{"formula": "akimotoite (MgSiO3)", "sg": "R-3", "case": "(0001) surface, 4.6 Å film", "xc": "PBEsol+D3", "remark": "doubtful: it includes the strain energy of another functional's geometry", "specific surface energy [J/m²]": 1.72}
{"formula": "monoclinic MgCd₂In₂SiO₈", "sg": "Cm", "xc": "rSCAN", "average electron effective mass [mₑ]": 0.25}
{"formula": "TaSTe", "sg": "I-4m2", "xc": "LAK", "remark": "doubtful", "N(E) within ~0.4 eV of EF [states/eV per atom]": 0.632}
{"formula": "triclinic PtPdSe₂S₂", "sg": "P-1", "case": "Br(Se) (next to 2 Pt and 1 Se), 25% Br", "xc": "LDA", "remark": "doubtful: the moment doesn't fit the electron count, so bands are partly filled on this k-mesh", "net spin magnetization integrated over the cell [μB]": 0.634, "maximum spin magnetic moment on a single atom [μB]": 0.132}
{"formula": "Sn2S3Se", "sg": "Ima2", "case": "neutral Se interstitial, 24-atom cell", "xc": "HSE06@PBE", "calculated widest DOS gap near the Fermi level EF [eV]": 0.785, "calculated HOMO-LUMO energy gap ΔEHL [eV]": 0.785}
{"formula": "orthorhombic MnFe₂Co", "sg": "Imm2", "case": "(010) slab, 6.0 Å film", "xc": "PBE", "average nearest-neighbor distance [Å]": 2.419, "slab thickness d between the centres of the outermost atoms [Å]": 4.325, "minimum interatomic distance [Å]": 2.392}
{"formula": "hexagonal ZnIn₂S₄ (indium zinc sulfide)", "sg": "P6₃mc", "case": "Fe(Zn), 1 in 6", "xc": "r²SCAN+rVV10", "remark": "doubtful: the moment doesn't fit the electron count, so bands are partly filled on this k-mesh", "net spin magnetization integrated over the cell [μB]": 4.13, "maximum spin magnetic moment on a single atom [μB]": 3.456}
{"formula": "monoclinic B₆N₅P", "sg": "Cm", "case": "O(N) (site 3 of 5), 1 in 15", "xc": "PBE", "calculated widest DOS gap near the Fermi level EF [eV]": 0.554, "calculated HOMO-LUMO energy gap ΔEHL [eV]": 0.000}